Simulation summary

DD-r2SCANH gives Mg2CdZnS4 in Cm a calculated E$_{g}$ (direct) of 4.222 eV.

HSE06 gives Sn$_{2}$LaKO$_{6}$ in C2/m a calculated E$_{g}$ (direct) of 4.355 eV, a Voigt–Reuss–Hill shear modulus of 34.74 GPa, a VRH Young's modulus of 92.64 GPa, a Hill-averaged Poisson ratio of 0.334, an aggregate compressional wave velocity V$_{P}$ of 5.522 km s⁻¹ and a transverse wave speed c$_{T}$ in a polycrystalline solid of 2.760 km s⁻¹.

vdW-DF predicts that SnSrNa$_{2}$Br$_{6}$ in R3 (cell parameters taken from Na$_{2}$CaSnBr$_{6}$) has a calculated E$_{g}$ (direct) of 3.456 eV.

mTASK predicts that LaRb$_{3}$Br$_{6}$ in R$\bar{3}$ has a calculated E$_{g}$ (direct) of 5.566 eV.